Simulation summary

Q: What does r2SCAN+U give for WTeO6 (space group P2/c)?
A: The density ρ is 6.98 g cm⁻³ and the decomposition energy ΔEd (compound minus competing phases) is 12 meV/atom.

Q: What does r2SCAN meta-GGA give for HfAs2O7 (space group P21)?
A: The density ρ is 4.74 g cm⁻³, the decomposition energy ΔEd (compound minus competing phases) is 18 meV/atom and the cohesive energy of the solid is 5.26 eV atom⁻¹.

Task: estimate the r2SCAN+U result for Ni31MnO32 (space group Pmmm).
Answer: site magnetic moment (max.) 4.17 Bohr magnetons, saturation magnetization 0.06 T and energy of the lowest non-ferromagnetic order relative to the ferromagnetic state -107 meV per magnetic atom

Q: What does r2SCAN+rVV10 give for Sr9Bi2Te6 (space group P21/c)?
A: The theoretical energy band gap is 1.24 eV.

Q: What does G0W0@r2SCAN give for Ca3Hf2O7 (space group Cmc21)?
A: The theoretical G₀W₀ quasiparticle band gap is 7.01 eV.

Q: What does r2SCAN+rVV10 give for MgSn2Sb2 (space group Cmc21)?
A: The incompressibility is 36 GPa.

Task: estimate the r2SCAN meta-GGA result for the (010) surface of MgZn2O3 (space group P21/c).
Answer: ionisation energy 5.74 eV

Q: What does vdW-DF-cx give for K2Sr8Te9 (space group R-3m)?
A: The formation enthalpy is -1.62 eV atom⁻¹.

Q: What does r2SCAN meta-GGA give for Zr4Ge3Si5 (space group Amm2)?
A: The theoretical energy band gap is 0.00 eV.

Q: What does band alignment in G0W0 (on r2SCAN's bands) give for the (0001) face of BeF2 (space group R-3m)?
A: The G0W0 ionization potential is 14.33 eV and the E_vac − E_CBM (G_0W_0) is 0.23 eV.

Task: estimate the HSE06 hybrid DFT result for NaBaHfSbO6 (space group P4/nmm).
Answer: volume 13.3 Å3/atom

Q: What does r2SCAN with spin-orbit coupling, by independent particles and with the shift to HSE06's gap, at 589 nm give for Pb3O2(OH)2 (space group P-421c) (gap: HSE06, wavelength: 589, thickness: 500)?
A: The refractive index n at 589 nm with SOC (below the direct band gap) is 2.30 and the refractive-index anisotropy Δn at 589 nm (when below the direct energy gap, including spin-orbit effects) is 0.047.

Q: What does r2SCAN meta-GGA give for Co2GaGe (space group Fm-3m)?
A: The density ρ is 9.17 g cm⁻³, the decomposition energy ΔEd (compound minus competing phases) is 87 meV/atom, the cohesive energy of the solid is 4.10 eV atom⁻¹ and the density of states at the Fermi level is 0.31 per eV per atom.

Q: What does r2SCAN meta-GGA give for the (101) face of CaAgGe (space group Pnma)?
A: The adsorption energy of intact NH3 (r²SCAN) is -0.85 eV.

Q: What does r2SCAN meta-GGA give for the (100) face of La2Zn2O5 (space group Pnma)?
A: The ionisation energy is 4.97 eV.

Task: estimate the r2SCAN meta-GGA result for Ag3Au6Zn (space group P21/m).
Answer: net magnetization 0.00 μ_B/atom